Computed values

RPBE run on TaW4 (I4/m) finished: RPBE adsorption energy of H = -0.74 eV, energy of adsorption of H minus that of OH using the Hammer–Hansen–Nørskov revised PBE (RPBE) functional = 0.30 eV